Computed values

CuWO4 (space group C2/c) was studied in r2SCAN+U (remark: not an altermagnet), where its transport spin polarization for the optimal current direction equals 0.00 %, its maximum altermagnetic spin splitting equals 0.00 eV and its mean altermagnetic spin-splitting energy ⟨ΔE⟩ equals 0.000 eV.
FeTiO₃F (space group P2₁, #4) was studied in r2SCAN+U (remark: not an altermagnet, but too close in energy to one to be ranked), where its transport spin polarization for the optimal current direction equals 0.00 %, its maximum altermagnetic spin splitting equals 0.00 eV and its mean altermagnetic spin-splitting energy ⟨ΔE⟩ equals 0.000 eV.
Mn₂ZrO₆ (space group P4₂/mnm, #136) was studied in DFT (r2SCAN) (remark: not an altermagnet), where its transport spin polarization for the optimal current direction equals 0.00 %, its maximum altermagnetic spin splitting equals 0.00 eV and its mean altermagnetic spin-splitting energy ⟨ΔE⟩ equals 0.000 eV.
ponomarevite (K₄Cu₄OCl₁₀) was studied in r2SCAN+U (remark: not an altermagnet, but too close in energy to one to be ranked), where its transport spin polarization for the optimal current direction equals 0.00 %, its maximum altermagnetic spin splitting equals 0.00 eV and its mean altermagnetic spin-splitting energy ⟨ΔE⟩ equals 0.000 eV.